Simulation summary

Ti₂WZrN₄ (P-3m1, #164); GGA-PBEsol; V/N: 10.3 Å3/atom
SrSiP (R3, #146); AM05; V/N: 22.9 Å3/atom
Sn₃SiO₈ (Immm, #71); rigid-ion Morse (force field); V/N: 11.1 Å3/atom
YSc2GaN4 (P4/mmm), +0.75% biaxial strain in the (001) plane; PET-MAD-S 1.6 (machine-learned potential); V/N: 12.1 Å3/atom